{"formula": "silicon vacancy near the interface between SiO2 and Si0.75Ge0.25(110) strained to the Si lattice", "case": "6.5 Å from interface 2 on the Si0.75Ge0.25 side, at a site with 2 Ge and 2 Si nearest neighbours", "xc": "hybrid DFT (HSE06)", "remark": "one site in one model; one charge is only metastable; a nearby site is lower; a lower state of another sort isn't counted; the defect moves or rebonds away from this site; this method missed its lab check; includes rebonding", "optical (vertical) defect level for charge -2 → -3, referenced to the valence band edge of Si0.75Ge0.25 [eV]": 1.38, "E(q = -3, geometry of q = -2) − E(q = -3, relaxed geometry) [eV]": 0.23, "optical (vertical) defect level for charge -3 → -2, referenced to the valence band edge of Si0.75Ge0.25 [eV]": 1.24, "ΔQ between the relaxed geometries of charge states -2 and -3 [amu^½ Å]": 11.5}